Crystal, Space group, Functional, Volume [Å³ per atom]
yttrium calcium oxyborate, "Cm, No. 8", r²SCAN, 12.4